Simulation summary

Calculations on the reaction O-H* + Mo(NtBu)2(NMe2)2 → O-Mo(NtBu)(NHtBu)(NMe2)2* (Mo(NtBu)2(NMe2)2 = bis(tert-butylimido)bis(dimethylamido)molybdenum) on methyl-terminated amorphous SiO2 with residual OH (2.8 Si-CH3 and 1.4 OH per nm²), a model of SiOCH (1.45 nm² periodic slab, gas held at 10 Pa) with transition-state theory on r2SCAN+rVV10 (remark: this method missed its lab check on sticking probabilities; one patch of a glass that a learned potential made; the product can fall back, so it assumes a further step that takes 1 s; the slab may have a lower form; with estimated vibrations) yield a log10 of the net turnover frequency in s⁻¹ at 150 °C, neglecting competing reactions of -1.6, a log10 of the net turnover frequency in s⁻¹ at 250 °C, neglecting competing reactions of -4.6, a log10 of the net turnover frequency in s⁻¹ at 350 °C, neglecting competing reactions of -6.7 and a log10 of the net turnover frequency in s⁻¹ at 450 °C, neglecting competing reactions of -8.2.
Calculations on the reaction N-H* + MoCp2H2 → N-MoH(C5H5)2* + H2 (MoCp2H2 = bis(cyclopentadienyl)dihydridomolybdenum) on amorphous Si3N4, surface groups: 4.3 NH2/nm² + 4.3 NH/nm² (1.16 nm² periodic slab, gas held at 10 Pa) with transition-state theory on HSE06-D3(BJ)//r2SCAN+rVV10 (remark: r2SCAN+rVV10 missed its lab check on sticking probabilities; its edge-sharing tetrahedra may be unusually reactive; one patch of a glass that a learned potential made; the slab has a lower form; with estimated vibrations) yield a log10 of the net turnover frequency in s⁻¹ at 150 °C, neglecting competing reactions of -22.6, a log10 of the net turnover frequency in s⁻¹ at 250 °C, neglecting competing reactions of -18.6, a log10 of the net turnover frequency in s⁻¹ at 350 °C, neglecting competing reactions of -15.9 and a log10 of the net turnover frequency in s⁻¹ at 450 °C, neglecting competing reactions of -13.8.